With MACE-MPA-0 (machine-learned potential), we obtain for the point defect La_Sr in SrAuSbSe3 (#11) (1 in 4) a substitution energy of -0.6 eV. Calculations on the point defect P_S (next to 2 Ac, 1 La and 3 Rb) in Rb2AcLaS4 (#10) (1 in 16) with DD-RSH-CAM (remark: doubtful) yield a theoretical largest gap near EF of 2.040 eV. With DFT (PBEsol), we obtain for the point defect V_Pd⁰ (site 2 of 2) in CrPtPd6 (#123) (32-atom cell) (remark: doubtful) a net μ_spin per cell of 8.038 μB. Calculations on the point defect V_Zn⁰ (8-fold site) in Ca2Zn3Ga4Sn (#115) (30-atom cell, from the pure elements) with r2SCAN meta-GGA yield a ΔEf of 0.4 eV.